Calculated properties

compound  symmetry  system  method  remark  surface formation energy [J/m^2]
trisilver tetroxide(010) slab  No. 14  9.2 Å thick film  PBE  doubtful: it includes the strain energy of another functional's geometry  0.9